How well do first-principles methods describe sulfamide (O2N2H4S) (Fdd2)?

Density. Calculations give 1.64 g/cm³ with GGA-PBE. Experiment gives 1.807 g/cm³.

Formation energy. Calculations give -0.511 eV/atom with GGA-PBE. Experiment gives -129.3 kcal/mol, or -0.623 eV/atom (formation enthalpy, 298 K).